formula  symmetry  system  functional  remark  result
GeSiC2  R3m  -  PBE+D3(BJ)  doubtful  theoretical band gap 1.12 eV
MoSiO<sub>4</sub>  Cmmm, no. 65  -  SevenNet-0 (machine-learned potential)  -  volume 9.8 Å³/atom
VTa<sub>3</sub>Ti<sub>4</sub>C<sub>8</sub>  C2/m, no. 12  -  PBE  -  volume 10.5 Å³/atom
VNbAs2Cl2  P2/m  -  PBEsol  -  net magnetic moment 0.00 μB/atom
H<sub>4</sub>GaNF<sub>4</sub>  I4/mcm, no. 140  -  PBE+D3(BJ)  -  theoretical smallest direct gap 5.238 eV
NiPt<sub>3</sub>GeSi<sub>3</sub>  Pm, no. 6  P = 16 GPa  PBEsol  -  longest distance from Pt to its first shell of neighbours 2.820 Å; change in volume -7.021 %
BaCaZr2O6  P4/mmm  started as P4/mmm (form 1)  PBE  -  theoretical smallest direct gap 3.347 eV
ordered Hf<sub>0.5</sub>Ti<sub>0.5</sub>WO<sub>4</sub>  P2/m, no. 10  under biaxial strain of -2.4% in the (001) plane  PBEsol  -  density of states within about 0.4 eV of the Fermi level 0.485 states/eV per atom; energy relative to the unstrained cell 10.23 meV/atom; mean in-plane stress, positive in tension -5.874 GPa
In3P2As  P3m1  P3m1 order with 33% unlike pairs  PBE0@PBE  -  theoretical smallest direct gap 1.746 eV
Sn7Si  Cm  -  PBE  doubtful  density of states within about 0.2 eV of the Fermi level 0.068 states/eV per atom
Ga<sub>3</sub>Zr  Pm-3m, no. 221  -  PBEsol  without LO-TO splitting  highest zone-center phonon frequency 228 cm-1
TiSi<sub>2</sub>O<sub>6</sub>  C2, no. 5  under biaxial strain of -1% in the (100) plane  PBE  -  volume 14.3 Å³/atom